DFT results

## monoclinic Cr$_{8}$PaTiSn$_{7}$As$_{7}$O$_{48}$ [C2, no. 5]
r²SCAN+U results
crystallographic density D$_{x}$: 6.17 g cm⁻³
energy above the lowest-energy combination of other phases: 39 meV atom⁻¹

## triclinic KGeNbO$_{5}$ [P-1, no. 2]
DFT-r2SCAN results
crystallographic density D$_{x}$: 4.36 g cm⁻³
energy above the lowest-energy combination of other phases: 17 meV atom⁻¹
E$_{coh}$: 5.57 eV/atom

## monoclinic MgTi$_{3}$V$_{2}$Si$_{2}$O$_{16}$ [C2/m, no. 12]
DFT-PBEsol results
crystallographic density D$_{x}$: 3.51 g cm⁻³
energy above the lowest-energy combination of other phases: 82 meV atom⁻¹

## monoclinic ScTi$_{3}$Sn$_{7}$SbO$_{16}$ [P2$_{1}$, no. 4]
DFT-r2SCAN results
crystallographic density D$_{x}$: 5.28 g cm⁻³
energy above the lowest-energy combination of other phases: 43 meV atom⁻¹
E$_{coh}$: 5.40 eV/atom

## monoclinic CdZn$_{3}$P$_{8}$ [C2, no. 5]
r²SCAN+rVV10 results
crystallographic density D$_{x}$: 3.79 g cm⁻³
energy above the lowest-energy combination of other phases: 7 meV atom⁻¹
E$_{coh}$: 3.17 eV/atom

## tetragonal Cu$_{3}$Mg$_{2}$In$_{3}$Si$_{4}$S$_{16}$ [P-4, no. 81]
DFT-r2SCAN results
crystallographic density D$_{x}$: 3.23 g cm⁻³
energy above the lowest-energy combination of other phases: 16 meV atom⁻¹
E$_{coh}$: 3.99 eV/atom

## orthorhombic AgZn$_{6}$AlTe$_{2}$S$_{6}$ [Pmn2$_{1}$, no. 31]
DFT-r2SCAN results
crystallographic density D$_{x}$: 4.58 g cm⁻³
energy above the lowest-energy combination of other phases: 48 meV atom⁻¹
E$_{coh}$: 3.16 eV/atom

## orthorhombic IrCuB [Fdd2, no. 43]
DFT-r2SCAN results
crystallographic density D$_{x}$: 12.62 g cm⁻³
energy above the lowest-energy combination of other phases: -40 meV atom⁻¹
E$_{coh}$: 5.95 eV/atom
electronic DOS g(E$_{F}$): 0.16 per eV per atom

## hexagonal Ti$_{5}$HgB$_{8}$ [P-6m2, no. 187]
DFT-r2SCAN results
crystallographic density D$_{x}$: 6.25 g cm⁻³
energy above the lowest-energy combination of other phases: 7 meV atom⁻¹
E$_{coh}$: 6.21 eV/atom
electronic DOS g(E$_{F}$): 0.16 per eV per atom

## monoclinic Ti$_{4}$GaGe$_{3}$Sb$_{3}$Te [Pm, no. 6]
DFT-r2SCAN results
crystallographic density D$_{x}$: 7.03 g cm⁻³
energy above the lowest-energy combination of other phases: 108 meV atom⁻¹
E$_{coh}$: 4.02 eV/atom
electronic DOS g(E$_{F}$): 0.54 per eV per atom

## monoclinic cobalt monophosphide (CoP) [P2$_{1}$/c, no. 14]
DFT-r2SCAN results
crystallographic density D$_{x}$: 6.35 g cm⁻³
E$_{coh}$: 4.50 eV/atom
electronic DOS g(E$_{F}$): 0.335 per eV per atom
lab value: CoP (MnP type, Pnma): density = 6.24 g/cm³

## triclinic Sr$_{16}$AcBi$_{7}$Sc$_{7}$PaO$_{48}$ [P-1, no. 2]
DFT-HSE06 results
crystallographic density D$_{x}$: 6.48 g cm⁻³
energy above the lowest-energy combination of other phases: 20 meV atom⁻¹

## Mg11Hf11TiAgB48 [P6/mmm]
DFT-PBEsol results
crystallographic density D$_{x}$: 6.92 g cm⁻³
energy above the lowest-energy combination of other phases: 69 meV atom⁻¹
electronic DOS g(E$_{F}$): 0.12 per eV per atom

## orthorhombic Ir$_{2}$Cu$_{3}$Ge$_{2}$ [Ibam, no. 72]
DFT-r2SCAN results
crystallographic density D$_{x}$: 12.85 g cm⁻³
energy above the lowest-energy combination of other phases: 181 meV atom⁻¹
E$_{coh}$: 4.82 eV/atom
electronic DOS g(E$_{F}$): 0.32 per eV per atom

## monoclinic GaAl$_{2}$N$_{3}$ [Cc, no. 9]
DFT-r2SCAN results
crystallographic density D$_{x}$: 4.27 g cm⁻³
energy above the lowest-energy combination of other phases: 17 meV atom⁻¹
E$_{coh}$: 5.35 eV/atom

## monoclinic CuAl$_{3}$PN$_{5}$ [P2$_{1}$, no. 4]
DFT-r2SCAN results
crystallographic density D$_{x}$: 4.05 g cm⁻³
energy above the lowest-energy combination of other phases: 16 meV atom⁻¹
E$_{coh}$: 5.32 eV/atom